Computed values

the gas-phase silylation ReF6 + SiHCl3 → Re(SiCl3)F5 + HF was studied in ωB97M-V//ωB97X-D3(BJ) (remark: not checked against measurements; strong spin-orbit coupling is left out), where its heat of reaction ΔH at 298 K equals 59.1 kJ mol⁻¹, its Gibbs free energy of reaction at 100 °C and 1 bar equals 62.5 kJ mol⁻¹, its Gibbs free energy of reaction at 200 °C and 1 bar equals 64.3 kJ mol⁻¹, its Gibbs free energy of reaction at 300 °C and 1 bar equals 66.0 kJ mol⁻¹ and its Gibbs free energy of reaction at 400 °C and 1 bar equals 67.8 kJ mol⁻¹. Within ωB97M-V//ωB97X-D3(BJ), the gas-phase reaction SiH2(N(CH3)2)(OCH3) + CH3OH → SiH(N(CH3)2)(OCH3)2 + H2 is found to have a heat of reaction ΔH at 298 K of -110.5 kJ mol⁻¹, a Gibbs free energy of reaction at 100 °C and 1 bar of -92.6 kJ mol⁻¹, a Gibbs free energy of reaction at 200 °C and 1 bar of -87.6 kJ mol⁻¹, a Gibbs free energy of reaction at 300 °C and 1 bar of -82.8 kJ mol⁻¹ and a Gibbs free energy of reaction at 400 °C and 1 bar of -78.2 kJ mol⁻¹. Within CCSD(T)//ωB97X-D3(BJ), the gas-phase protolysis Zr(OH)2Cl2 + H2O → Zr(OH)3Cl + HCl (remark: the same calculation in ωB97M-V missed its lab check on transition metals' reaction enthalpies) is found to have a heat of reaction ΔH at 298 K of 28.8 kJ mol⁻¹. Within PW6B95-D3(BJ)//ωB97X-D3(BJ), the gas-phase abstraction Pt(CH3)3Cp + NH2 → Pt(CH2)(CH3)2Cp + NH3 (remark: the same calculation in ωB97M-V missed its lab check on transition metals' reaction enthalpies) is found to have a heat of reaction ΔH at 298 K of -30.3 kJ mol⁻¹. Within PBE0-D3(BJ)//ωB97X-D3(BJ), the gas-phase insertion TaH3Cp2 + SiH2 → TaH2(SiH3)Cp2 (remark: the same calculation in ωB97M-V missed its lab check on transition metals' reaction enthalpies) is found to have a heat of reaction ΔH at 298 K of -287.1 kJ mol⁻¹. Within r²SCAN-D4//ωB97X-D3(BJ), the gas-phase oxidative addition Mo(CH2CHCHCH2)2 + NH3 → MoH(CH2CHCHCH2)2(NH2) (remark: the same calculation in ωB97M-V missed its lab check on transition metals' reaction enthalpies) is found to have a heat of reaction ΔH at 298 K of -105.5 kJ mol⁻¹. Within ωB97M-V//ωB97X-D3(BJ), the gas-phase proton-transfer reaction BF(CH3)2 + HF → BF2CH3 + CH4 is found to have a heat of reaction ΔH at 298 K of -151.0 kJ mol⁻¹, a Gibbs free energy of reaction at 100 °C and 1 bar of -152.6 kJ mol⁻¹, a Gibbs free energy of reaction at 200 °C and 1 bar of -152.9 kJ mol⁻¹, a Gibbs free energy of reaction at 300 °C and 1 bar of -153.1 kJ mol⁻¹ and a Gibbs free energy of reaction at 400 °C and 1 bar of -153.0 kJ mol⁻¹. Within PW6B95-D3(BJ)//ωB97X-D3(BJ), the homogeneous gas reaction in which IrCl(CO)3 and SiH2I2 swap ligands to yield IrI(CO)3 and SiH2ClI (remark: not checked against measurements) is found to have a heat of reaction ΔH at 298 K of -48.4 kJ mol⁻¹. the gas-phase ligand exchange RhCl3 + SiH2I2 → RhCl2I + SiH2ClI was studied in PW6B95-D3(BJ)//ωB97X-D3(BJ) (remark: not checked against measurements; a ground state's spin is unsure), where its heat of reaction ΔH at 298 K equals -78.7 kJ mol⁻¹. Within PW6B95-D3(BJ)//ωB97X-D3(BJ), the gas-phase ligand exchange Ir(hfac)(CO)2 + Si2H6 → IrH(CO)2 + CF3C(O)CHC(CF3)OSiH2SiH3 (hfac: hexafluoroacetylacetonate) (remark: not checked against measurements) is found to have a heat of reaction ΔH at 298 K of 141.7 kJ mol⁻¹. Within r²SCAN-D4//ωB97X-D3(BJ), the bimolecular gas-phase abstraction step O + Al(C2H5)3 → Al(CH3CH)(C2H5)2 + OH is found to have a heat of reaction ΔH at 298 K of -68.2 kJ mol⁻¹. Within PW6B95-D3(BJ)//ωB97X-D3(BJ), the homogeneous gas reaction in which MoF6 and In(CH3)3 swap ligands to yield Mo(CH3)F5 and In(CH3)2F (remark: not checked against measurements) is found to have a heat of reaction ΔH at 298 K of -3.1 kJ mol⁻¹. the gas-phase abstraction Cu(CH3NC(CH3)NCH3) + NH2 → Cu(CH3NC(CH3)NCH2) + NH3 (Me-amd: N,N'-dimethylacetamidinate) was studied in CCSD(T)//ωB97X-D3(BJ) (remark: the same calculation in ωB97M-V missed its lab check on transition metals' reaction enthalpies), where its heat of reaction ΔH at 298 K equals -114.0 kJ mol⁻¹. Within ωB97M-V//ωB97X-D3(BJ), the gas-phase abstraction by CH3 from Rh(N,N'-dimethylacetamidinate)(CO)2, giving Rh(CH3NC(CH2)NCH3)(CO)2 + CH4 (Me-amd: N,N'-dimethylacetamidinate) (remark: this method missed its lab check on transition metals' reaction enthalpies) is found to have a heat of reaction ΔH at 298 K of -34.3 kJ mol⁻¹, a Gibbs free energy of reaction at 100 °C and 1 bar of -30.4 kJ mol⁻¹, a Gibbs free energy of reaction at 200 °C and 1 bar of -29.7 kJ mol⁻¹, a Gibbs free energy of reaction at 300 °C and 1 bar of -28.9 kJ mol⁻¹ and a Gibbs free energy of reaction at 400 °C and 1 bar of -28.2 kJ mol⁻¹. the homogeneous gas reaction in which TiH2I2 and SiH4 swap ligands to yield TiH3I and SiH3I was studied in PW6B95-D3(BJ)//ωB97X-D3(BJ) (remark: not checked against measurements), where its heat of reaction ΔH at 298 K equals 124.1 kJ mol⁻¹. Within PW6B95-D3(BJ)//ωB97X-D3(BJ), the gas-phase ligand exchange Hf(N(CH3)2)3Cp + Zn(C2H5)2 → Hf(N(CH3)2)2(C2H5)Cp + Zn(N(CH3)2)(C2H5) (remark: not checked against measurements) is found to have a heat of reaction ΔH at 298 K of 65.3 kJ mol⁻¹.